* amorphous InGaZnO4 (cooled at 270 K/ps), O atom (bonded to 3 In and 1 Zn; 3.00 Å from the defect) at interstitial H (charge -1; as a hydroxyl; nearest metals In at 2.5 Å, In at 2.5 Å, In at 2.8 Å, Zn at 2.8 Å and In at 3.0 Å): LAK on r²SCAN geometries (remark: such values missed their lab check; a learned potential made the glass; metals trap two of the electrons, and in HSE06 such forms are almost never as stable as charge +1) quadrupole coupling C_Q of ¹⁷O 2.09 MHz